r2SCAN predicts that CuGa₂Te₄ in I-42m (relaxed from the Fmm2 structure) has a bulk modulus K of 35 GPa.
PET-OMAD-S (machine-learned potential) predicts that NaCl-type gallium phosphide has an E_f of -0.1 eV/atom. In the lab, GaP (F-43m) shows a formation enthalpy of -103.8 kJ/mol (from red phosphorus).
SCAN gives Ti₆Ge₂Ta in P-62m a density of states within about 0.2 eV of the Fermi energy of 0.801 states/eV per atom.
r2SCAN+rVV10 gives PbS (lead sulfide) in P6₃mc ((0001) in-plane biaxial strain of -1%) a m_e* of 0.20 mₑ. In the lab, unstrained PbS (halite, Fm-3m) shows an electron mass of 0.16 m_e (density-of-states).
SevenNet-l3i5 (machine-learned potential) gives K2TeF2Cl4 in I4/mmm (remark: without LO-TO splitting) a top zone-centre optical mode of 440 cm-1.
HSE06 predicts that LuAgO₂ in P6₃/mmc has a calculated minimum direct energy gap of 4.005 eV.
HSE06 gives Mg₂Zn₄Se₅S in P1 an E_f of -1.1 eV/atom.
HSE06 predicts that Sr4ZnCdSn4O2S12 in P-4 has a volume of 26 Å3/atom.
TM gives WTi2Si2C5 in R3m (at 10 GPa) a density of states within about 0.2 eV of the Fermi energy of 0.320 states/eV per atom.
PET-OMat-S (machine-learned potential) predicts that Zr₂W₃Cr in R-3m has a Hill shear modulus of 73.44 GPa, an isotropic Young's modulus in the Voigt–Reuss–Hill (VRH) scheme of 195.9 GPa, an elastic stiffness constant C11 of 321.3 GPa, an elastic stiffness constant C12 of 160.6 GPa, an elastic stiffness constant C13 of 135.1 GPa and an elastic stiffness constant C33 of 274.4 GPa.
WC+SOC predicts that Pd₂Au₂Al in I4/mmm has a density of states within about 0.2 eV of the Fermi energy of 0.307 states/eV per atom.
HSE06 predicts that Y₃Sc₃AsS₅ in Cm has a volume of 20 Å3/atom.
SCAN+rVV10 predicts that Hf₄TeSe₃ in C2 ((010) in-plane biaxial strain of +1.6%) has a volume of 20 Å3/atom.
r2SCAN+rVV10 predicts that HgSnSeTe in P6₃mc (at 1.5 gigapascals) has an optical absorption threshold at 10 per micron of 1.482 eV, a reflectance at 589 nm of 37.38 %, a refractive index at 589 nm of 3.735, an imaginary refractive index (589 nm) of 1.199, a refractive index at 193 nm of 1.334 and an imaginary refractive index (193 nm) of 2.072.
r2SCAN-L predicts that YbFe2Ge2 in I4/mmm (spins ferromagnetic) (remark: 4f moments left out) has a total magnetic moment per atom of 0.7 Bohr magnetons per atom.
PET-MAD-S 1.6 (machine-learned potential) predicts that Mg₂Sc₂Ta in I4/mmm has an E_f of 0.0 eV/atom.